| formula | method | remark | result |
|---|---|---|---|
| amorphous Al75Sr25 oxide | r²SCAN+rVV10 | a learned potential made the glass; this method failed its lab check; its conductivities tend to be low | κ<sub>AF</sub>(100 K) 0.427 W m⁻¹ K⁻¹; κ<sub>AF</sub>(150 K) 0.622 W m⁻¹ K⁻¹; κ<sub>AF</sub>(200 K) 0.764 W m⁻¹ K⁻¹; κ<sub>AF</sub>(250 K) 0.867 W m⁻¹ K⁻¹; κ<sub>AF</sub>(400 K) 1.04 W m⁻¹ K⁻¹; κ<sub>AF</sub>(500 K) 1.10 W m⁻¹ K⁻¹ |
| amorphous PTe (atomic ratio P:Te = 10:90) | r²SCAN+rVV10 | a learned potential made the glass; this method failed its lab check; its conductivities tend to be low | κ<sub>AF</sub>(600 K) 0.150 W m⁻¹ K⁻¹ |
| amorphous HfTiTaZrO<sub>x</sub> (Hf:Ti:Ta:Zr = 54:22:13:11) | r²SCAN+rVV10 | a learned potential made the glass; this method failed its lab check; its conductivities tend to be low | κ<sub>AF</sub>(100 K) 0.410 W m⁻¹ K⁻¹; κ<sub>AF</sub>(150 K) 0.578 W m⁻¹ K⁻¹; κ<sub>AF</sub>(200 K) 0.708 W m⁻¹ K⁻¹; κ<sub>AF</sub>(250 K) 0.804 W m⁻¹ K⁻¹; κ<sub>AF</sub>(400 K) 0.964 W m⁻¹ K⁻¹; κ<sub>AF</sub>(500 K) 1.01 W m⁻¹ K⁻¹ |
| amorphous C:H (35 at.% H, mass density 1.858 g cm⁻³) | r²SCAN+rVV10 | a learned potential made the glass; this method failed its lab check; its conductivities tend to be low | κ<sub>AF</sub>(100 K) 0.362 W m⁻¹ K⁻¹; κ<sub>AF</sub>(150 K) 0.572 W m⁻¹ K⁻¹; κ<sub>AF</sub>(200 K) 0.758 W m⁻¹ K⁻¹; κ<sub>AF</sub>(250 K) 0.917 W m⁻¹ K⁻¹; κ<sub>AF</sub>(400 K) 1.25 W m⁻¹ K⁻¹; κ<sub>AF</sub>(500 K) 1.39 W m⁻¹ K⁻¹ |
| amorphous CH (mass density 1.738 g cm⁻³) | r²SCAN+rVV10 | a learned potential made the glass; this method failed its lab check; its conductivities tend to be low | κ<sub>AF</sub>(600 K) 1.17 W m⁻¹ K⁻¹ |
| amorphous HfNbZrO<sub>x</sub> (Hf:Nb:Zr = 54:24:22) | r²SCAN+rVV10 | a learned potential made the glass; this method failed its lab check; its conductivities tend to be low | κ<sub>AF</sub>(600 K) 1.04 W m⁻¹ K⁻¹ |
| amorphous Ge–As–Te (36 at.% Ge, 30 at.% As and 34 at.% Te) | r²SCAN+rVV10 | a learned potential made the glass; this method failed its lab check; its conductivities tend to be low | κ<sub>AF</sub>(600 K) 0.164 W m⁻¹ K⁻¹ |
| amorphous Ge–As–Se (37 at.% Ge, 23 at.% As and 40 at.% Se) | r²SCAN+rVV10 | a learned potential made the glass; this method failed its lab check; its conductivities tend to be low | κ<sub>AF</sub>(100 K) 0.168 W m⁻¹ K⁻¹; κ<sub>AF</sub>(150 K) 0.180 W m⁻¹ K⁻¹; κ<sub>AF</sub>(200 K) 0.186 W m⁻¹ K⁻¹; κ<sub>AF</sub>(250 K) 0.189 W m⁻¹ K⁻¹; κ<sub>AF</sub>(400 K) 0.192 W m⁻¹ K⁻¹; κ<sub>AF</sub>(500 K) 0.193 W m⁻¹ K⁻¹ |
| amorphous Si88Al12 oxide | r²SCAN+rVV10 | a learned potential made the glass; the cells have voids; this method failed its lab check; its conductivities tend to be low | κ<sub>AF</sub>(600 K) 1.14 W m⁻¹ K⁻¹ |
| amorphous TaHfAlO<sub>x</sub> (Ta:Hf:Al = 50:28:22) | r²SCAN+rVV10 | a learned potential made the glass; this method failed its lab check; its conductivities tend to be low | κ<sub>AF</sub>(600 K) 0.912 W m⁻¹ K⁻¹ |
| amorphous SiBN (atomic ratio Si:B:N = 48:27:25, mass density 2.576 g cm⁻³) | r²SCAN+rVV10 | a learned potential made the glass; this method failed its lab check; its conductivities tend to be low | κ<sub>AF</sub>(100 K) 0.439 W m⁻¹ K⁻¹; κ<sub>AF</sub>(150 K) 0.638 W m⁻¹ K⁻¹; κ<sub>AF</sub>(200 K) 0.770 W m⁻¹ K⁻¹; κ<sub>AF</sub>(250 K) 0.856 W m⁻¹ K⁻¹; κ<sub>AF</sub>(400 K) 0.985 W m⁻¹ K⁻¹; κ<sub>AF</sub>(500 K) 1.02 W m⁻¹ K⁻¹ |
| amorphous Al40Ta37Zr18Si5 oxide | r²SCAN+rVV10 | a learned potential made the glass; this method failed its lab check; its conductivities tend to be low | κ<sub>AF</sub>(100 K) 0.377 W m⁻¹ K⁻¹; κ<sub>AF</sub>(150 K) 0.537 W m⁻¹ K⁻¹; κ<sub>AF</sub>(200 K) 0.658 W m⁻¹ K⁻¹; κ<sub>AF</sub>(250 K) 0.749 W m⁻¹ K⁻¹; κ<sub>AF</sub>(400 K) 0.905 W m⁻¹ K⁻¹; κ<sub>AF</sub>(500 K) 0.957 W m⁻¹ K⁻¹ |
| amorphous Si-Zr-O-N (cation ratio Si:Zr = 90:10, N/(N+O) = 0.76) | r²SCAN+rVV10 | a learned potential made the glass; this method failed its lab check; its conductivities tend to be low | κ<sub>AF</sub>(600 K) 1.48 W m⁻¹ K⁻¹ |
| amorphous La2Hf2O7 | r²SCAN+rVV10 | a learned potential made the glass; this method failed its lab check; its conductivities tend to be low | κ<sub>AF</sub>(600 K) 0.860 W m⁻¹ K⁻¹ |
| amorphous HfTaAlO<sub>x</sub> (Hf:Ta:Al = 56:27:17) | r²SCAN+rVV10 | a learned potential made the glass; this method failed its lab check; its conductivities tend to be low | κ<sub>AF</sub>(100 K) 0.368 W m⁻¹ K⁻¹; κ<sub>AF</sub>(150 K) 0.510 W m⁻¹ K⁻¹; κ<sub>AF</sub>(200 K) 0.621 W m⁻¹ K⁻¹; κ<sub>AF</sub>(250 K) 0.705 W m⁻¹ K⁻¹; κ<sub>AF</sub>(400 K) 0.849 W m⁻¹ K⁻¹; κ<sub>AF</sub>(500 K) 0.895 W m⁻¹ K⁻¹ |
| amorphous Si-Al-Hf-O-N (cation ratio Si:Al:Hf = 40:31:29, N/(N+O) = 0.5) | r²SCAN+rVV10 | a learned potential made the glass; this method failed its lab check; its conductivities tend to be low | κ<sub>AF</sub>(100 K) 0.347 W m⁻¹ K⁻¹; κ<sub>AF</sub>(150 K) 0.524 W m⁻¹ K⁻¹; κ<sub>AF</sub>(200 K) 0.663 W m⁻¹ K⁻¹; κ<sub>AF</sub>(250 K) 0.768 W m⁻¹ K⁻¹; κ<sub>AF</sub>(400 K) 0.954 W m⁻¹ K⁻¹; κ<sub>AF</sub>(500 K) 1.02 W m⁻¹ K⁻¹ |
| amorphous InZnGaSnO<sub>x</sub> (In:Zn:Ga:Sn = 40:40:10:10) | r²SCAN+rVV10 | a learned potential made the glass; this method failed its lab check; its conductivities tend to be low | κ<sub>AF</sub>(600 K) 0.888 W m⁻¹ K⁻¹ |
| amorphous AlLaSiZrO<sub>x</sub> (Al:La:Si:Zr = 32:31:25:12) | r²SCAN+rVV10 | a learned potential made the glass; this method failed its lab check; its conductivities tend to be low | κ<sub>AF</sub>(100 K) 0.387 W m⁻¹ K⁻¹; κ<sub>AF</sub>(150 K) 0.535 W m⁻¹ K⁻¹; κ<sub>AF</sub>(200 K) 0.639 W m⁻¹ K⁻¹; κ<sub>AF</sub>(250 K) 0.713 W m⁻¹ K⁻¹; κ<sub>AF</sub>(400 K) 0.834 W m⁻¹ K⁻¹; κ<sub>AF</sub>(500 K) 0.873 W m⁻¹ K⁻¹ |
| amorphous Sb5Se87Te8 | r²SCAN+rVV10 | a learned potential made the glass; this method failed its lab check; its conductivities tend to be low | κ<sub>AF</sub>(600 K) 0.134 W m⁻¹ K⁻¹ |
| amorphous SiC (atomic ratio Si:C = 22:78, mass density 2.014 g cm⁻³) | r²SCAN+rVV10 | a learned potential made the glass; this method failed its lab check; its conductivities tend to be low | κ<sub>AF</sub>(100 K) 0.389 W m⁻¹ K⁻¹; κ<sub>AF</sub>(150 K) 0.615 W m⁻¹ K⁻¹; κ<sub>AF</sub>(200 K) 0.791 W m⁻¹ K⁻¹; κ<sub>AF</sub>(250 K) 0.925 W m⁻¹ K⁻¹; κ<sub>AF</sub>(400 K) 1.16 W m⁻¹ K⁻¹; κ<sub>AF</sub>(500 K) 1.25 W m⁻¹ K⁻¹ |
| amorphous Ga–Se–S (20 at.% Ga, 36 at.% Se and 44 at.% S) | r²SCAN+rVV10 | a learned potential made the glass; this method failed its lab check; its conductivities tend to be low | κ<sub>AF</sub>(600 K) 0.166 W m⁻¹ K⁻¹ |
| amorphous As–Te–Se (37 at.% As, 17 at.% Te and 46 at.% Se) | r²SCAN+rVV10 | a learned potential made the glass; this method failed its lab check; its conductivities tend to be low | κ<sub>AF</sub>(100 K) 0.130 W m⁻¹ K⁻¹; κ<sub>AF</sub>(150 K) 0.137 W m⁻¹ K⁻¹; κ<sub>AF</sub>(200 K) 0.141 W m⁻¹ K⁻¹; κ<sub>AF</sub>(250 K) 0.142 W m⁻¹ K⁻¹; κ<sub>AF</sub>(400 K) 0.144 W m⁻¹ K⁻¹; κ<sub>AF</sub>(500 K) 0.144 W m⁻¹ K⁻¹ |
| amorphous Hf-Y-Si-O-N (cation ratio Hf:Y:Si = 58:33:9, N/(N+O) = 0.22) | r²SCAN+rVV10 | a learned potential made the glass; this method failed its lab check; its conductivities tend to be low | κ<sub>AF</sub>(100 K) 0.413 W m⁻¹ K⁻¹; κ<sub>AF</sub>(150 K) 0.561 W m⁻¹ K⁻¹; κ<sub>AF</sub>(200 K) 0.670 W m⁻¹ K⁻¹; κ<sub>AF</sub>(250 K) 0.747 W m⁻¹ K⁻¹; κ<sub>AF</sub>(400 K) 0.869 W m⁻¹ K⁻¹; κ<sub>AF</sub>(500 K) 0.907 W m⁻¹ K⁻¹ |
| amorphous LaNbO<sub>x</sub> (La:Nb = 63:37) | r²SCAN+rVV10 | a learned potential made the glass; this method failed its lab check; its conductivities tend to be low | κ<sub>AF</sub>(600 K) 0.807 W m⁻¹ K⁻¹ |